According to rev-vdW-DF2, solid V(C12H18N)2 (C12H18N has SMILES c1c[cH-]c(CCN2CCCCC2)c1) (molecular solid, space group: P21/c, formula units per primitive cell: 2) has a mean r(V–C) of 2.263 Å, a closest approach of hydrogen atoms in different molecules of 2.15 Å, a closest intermolecular C···H contact of 2.80 Å and a closest intermolecular N···H contact of 2.82 Å.

According to rev-vdW-DF2, the SnSSe/PtSe2 heterobilayer (SnSSe on top, ordered S-Sn-Se from the bottom) under interlayer sliding from AbC AbC to AbC BcA stacking (stacking written from the bottom layer up, anion sites capitalized, lattice mismatch fully accommodated by strain) (remark: not checked against measurements) has a lattice parameter a of 3.734 Å, a change in electrostatic potential difference across the slab (vacuum above minus vacuum below) of -44.4 mV and a half the magnitude of the change in 2D out-of-plane polarization on switching of 0.197 pC/m.